formula & space group & system & theory & remark & defect formation energy [eV] \\
\hline
Ga3Al3P5Sb & Cm & neutral P-site vacancy (site 2 of 5), 36-atom cell, from the pure elements & HSE06 & doubtful: it includes the strain energy of another functional's geometry & 4.4 \\
ordered YTa0.5Nb0.5Si & P-4m2 & neutral Nb self-interstitial, 24-atom cell, from the pure elements & PBEsol & - & 4.0 \\
LaAuOS & Cmme & neutral Au-site vacancy, 32-atom cell, from the pure elements & HSE06 & doubtful: it includes the strain energy of another functional's geometry & 0.9 \\
RuRh4 & C2/m & neutral Ru on the Rh site, 30-atom cell, Rh-rich & vdW-DF-C09 & doubtful: it includes the strain energy of another functional's geometry & 0.0 \\
Pb5Sn3SeTe7 & Cm & neutral Pb-site vacancy (site 2 of 5), 48-atom cell, from the pure elements & HSE06 & doubtful: it includes the strain energy of another functional's geometry & 1.7 \\
BaZnIn6 & P4/mmm & neutral In-site vacancy (next to 3 In and 2 Zn), 32-atom cell, from the pure elements & r2SCAN & - & 0.6 \\
CdSn5Se6 & C2/m & neutral Sn-on-Se antisite (site 2 of 2), 36-atom cell, from the pure elements & r2SCAN+rVV10 & - & 1.8 \\
La5ZnPb3 & P63/mcm & neutral Zn-site vacancy, 36-atom cell, from the pure elements & PET-OMat-S (machine-learned potential) & - & 0.5 \\